Simulation summary

crystal; symmetry; system; method; remark; result
ScZrRh2; P4/mmm; -; DFT (r2SCAN); -; volume per atom 17.2 Å3/atom
Rb3K3TeS2Se3; R3; +1.5% axial strain along [1-100] at fixed cross-section; DFT-PBEsol; -; "strain energy E_s 0.758 meV atom⁻¹; stress along the uniaxial loading direction (positive for tension) 0.451 GPa"
germanium carbide; P4_2/mnm; -; DFT (r2SCAN); -; static dielectric constant 10.4
hcp argon; P6_3/mmc; -; PBEsol+D3(BJ); without LO-TO splitting; highest Γ-point phonon frequency 71 cm⁻¹
In4AsSb3; Pmm2; +2% biaxial strain parallel to (001); DFT-PBEsol; -; volume per atom 33.5 Å3/atom
TiPdNi2Ge2; P4mm; -; DFT (r2SCAN); -; theoretical bandgap 0.00 eV
scandium(III) selenide; Immm; -; DFT-PBEsol; -; K_0 50 GPa
Sn3GeSi6; R3m; shear strain of +3.38% between the [0001] and [11-20] directions; DFT-PBEsol; -; wavenumber of the lowest-lying optical phonon at the Brillouin zone centre (negative if imaginary) 38.43 cm⁻¹